Calculations on a neutral Sn vacancy in alpha-SnO (P4/nmm) (under -0.75% of biaxial strain in the (001) plane, 32-atom cell, O-rich) with LDA (remark: doubtful: it includes the strain energy of another functional's geometry) yield a formation energy of -0.65 eV.

With PET-OMat-S (machine-learned potential), we obtain for a neutral C-on-Sn antisite in Nb2CSn MAX phase (P63/mmc) (32-atom cell, from the pure elements) a formation energy of 3.07 eV.

With PBE+D3(BJ), we obtain for a neutral In-site vacancy in alpha′-Ag₃In (32-atom supercell, Ag-rich conditions) (remark: doubtful: it includes the strain energy of another functional's geometry) a formation energy of 1.13 eV.

With r2SCAN+D3(BJ), we obtain for a neutral Ga antisite on the Al site (next to 2 As and 2 Sb) in Ga₃Al₂AsSb₄ (Imm2) (supercell size: 50 atoms, reference: pure elements) (remark: doubtful: it includes the strain energy of another functional's geometry) a formation energy of 0.18 eV.

With SevenNet-l3i5+D3(BJ) (machine-learned potential), we obtain for a neutral H interstitial defect in Pb₂HfZrO₆ (lead hafnium zirconium oxide) (R3m) (supercell size: 30 atoms, reference: pure elements) a formation energy of 2.07 eV.

With PET-OMat-S+D3(BJ) (machine-learned potential), we obtain for a neutral Se-on-Te antisite in Ga4TeSe2S (P3m1) (32-atom cell, from the pure elements) a formation energy of -0.73 eV.

Calculations on a neutral Mo-site vacancy in Mo-Al compound MoAl₅ (P6₃22) (48-atom supercell, Mo-rich conditions) with PET-OMat-S (machine-learned potential) yield a formation energy of 3.09 eV.

With LDA, we obtain for a neutral Ge-site vacancy in GeSi₂N₄ (P2₁/m) (supercell size: 28 atoms, reference: pure elements) a formation energy of 9.92 eV.

With PBEsol, we obtain for a neutral Ti-site vacancy in TiN (titanium nitride) (P6₃/mmc) (36-atom supercell, N-rich conditions) a formation energy of 1.07 eV.

With PBEsol, we obtain for a neutral N-site vacancy in zinc-blende indium nitride (32-atom supercell, N-rich conditions) (remark: doubtful) a formation energy of 1.46 eV.

With PBE, we obtain for a neutral Zr antisite on the Hf site (next to 3 C and 3 N) in Hf₂ZrC₂N (P3m1) (+2.4% biaxial (0001) strain, 24-atom supercell, elemental reference states) a formation energy of 0.10 eV.

With SCAN, we obtain for a neutral Zn-site vacancy (site 3 of 3) in Mg₂CdZn₃S₆ (magnesium cadmium zinc sulfide) (P3m1) (supercell size: 36 atoms, reference: pure elements) (remark: doubtful: it includes the strain energy of another functional's geometry) a formation energy of 4.54 eV.

With r2SCAN, we obtain for a neutral O-site vacancy (site 3 of 4) in CsLiH₄SO₅ (Cm) (supercell size: 24 atoms, reference: pure elements) (remark: doubtful: it includes the strain energy of another functional's geometry) a formation energy of 3.65 eV.

With PBE, we obtain for a neutral Ir-site vacancy in IrMoO₅ (iridium molybdenum oxide) (Amm2) (supercell size: 28 atoms, reference: pure elements) (remark: doubtful: it includes the strain energy of another functional's geometry) a formation energy of 1.49 eV.

Calculations on a neutral Na-site vacancy (4-fold site) in Na₃BN₂ (P2₁/c) (supercell size: 24 atoms, reference: pure elements) with WC (remark: doubtful: it includes the strain energy of another functional's geometry) yield a formation energy of 2.59 eV.

With r2SCAN+rVV10, we obtain for a neutral Bi vacancy (next to 1 Se and 5 Te) in BiSbSeTe2 (P1) (30-atom cell, from the pure elements) (remark: doubtful: it includes the strain energy of another functional's geometry) a formation energy of 1.61 eV.

Calculations on a neutral Sn-site vacancy in rutile tin dioxide (P4₂/mnm) (24-atom supercell, Sn-rich conditions) with PET-OMat-S (machine-learned potential) yield a formation energy of 11.68 eV.

Calculations on a neutral N-site vacancy (site 3 of 8) in SnGeSiN₄ (Pm) (supercell size: 28 atoms, reference: pure elements) with PBE yield a formation energy of 4.55 eV.

Calculations on a neutral Ta antisite on the Hf site in Hf₂Ta₃C₅ (hafnium tantalum carbide) (Immm) (supercell size: 30 atoms, reference: pure elements) with PET-MAD-S 1.6 (machine-learned potential) yield a formation energy of 0.87 eV.

Calculations on a neutral Ta-site vacancy in Ta₂Si (ditantalum silicide) (I4/mcm) (24-atom supercell, Si-rich conditions) with PET-OMAD-S (machine-learned potential) yield a formation energy of 2.10 eV.

Calculations on a neutral Au antisite on the Mg site in B2 MgAu (Pm3̄m) (32-atom supercell, Mg-rich conditions) with PBE yield a formation energy of 2.06 eV.

Calculations on a neutral Zr-site vacancy in HfZrSe₄ (hafnium zirconium selenide) (P3̄m1) (supercell size: 24 atoms, reference: pure elements) with PBE (remark: doubtful: it includes the strain energy of another functional's geometry) yield a formation energy of 7.02 eV.

With PET-MAD-S 1.6 (machine-learned potential), we obtain for a neutral Cu vacancy in hcp copper (P6₃/mmc) (supercell size: 36 atoms, reference: pure elements) a formation energy of 1.18 eV. Experiment gives Cu (fcc, Fm-3m) a vacancy formation energy of 1.31 eV (positron annihilation).

Calculations on a neutral Sn antisite on the Pb site in a sheet of SnPbSSe (supercell size: 36 atoms, reference: pure elements) with r2SCAN (remark: doubtful: it includes the strain energy of another functional's geometry) yield a formation energy of 0.28 eV.